Measurements on CoF3 (R-3c) find a refractive index of 1.703 (at 589 nm, in the basal plane) and a refractive index of 1.726 (at 589 nm, along c).
Q: What does r2SCAN+U shifted to the HSE06 gap give for cobalt(III) fluoride (space group I4/mcm)?
A: The ordinary-ray index of refraction at a wavelength of 589 nm is 1.68 and the refractive index along the c axis at 589 nm is 1.63.

Q: What does HSE06 give for RhBa<sub>8</sub>P<sub>3</sub>Cl<sub>4</sub> (space group R-3m)?
A: The computed band gap is 1.86 eV.

Q: What does r2SCAN give for La2Ta2O5Se2 (space group I4/mmm)?
A: The real part ε<sub>1</sub> of the complex permittivity for 633 nm light is 2.6 and the imaginary part of the dielectric constant at a wavelength of 633 nm is 1.3.

Task: estimate the r2SCAN result for Y3Pd (space group Cmcm).
Answer: largest sphere-integrated spin magnetic moment 0.23 μ_B